First-principles data

1. Ga4Sb3P in P-43m: PBEsol near-Fermi-level density of states (DOS, window half-width ≈ 0.4 eV) 0.040 states/eV per atom, energy relative to the composition-weighted average of GaP and GaSb in their F-43m forms 48.33 meV atom⁻¹
2. ordered ZrScIn0.5Ga0.5 in No. 187: LDA (remark: doubtful) near-Fermi-level density of states (DOS, window half-width ≈ 0.4 eV) 1.320 states/eV per atom
3. TaTi3Si3Ge in No. 25, Zr_Ti (site 2 of 3), with 8.33% zirconium and -1.2% equibiaxial strain parallel to (001) in the ordered crystal's frame: PBEsol near-Fermi-level density of states (DOS, window half-width ≈ 0.4 eV) 0.576 states/eV per atom
4. TiMoAl10 in No. 149, Ti_Al^0 (site 4 of 5), 36-atom supercell: PBEsol near-Fermi-level density of states (DOS, window half-width ≈ 0.4 eV) 0.474 states/eV per atom